Formula	Symmetry	Theory	Spin-wave stiffness coefficient [meV Å²]	Exchange stiffness [pJ/m]
Ba2CaSbO6	R-3	r²SCAN	660	1.7
YCu₃Ni₄O₁₂	Im3̄	r²SCAN	377	3.3
Ni3Ir2	R-3m	r²SCAN	606	14
KNi(CO₃)₂	R3̄	r²SCAN	74	0.24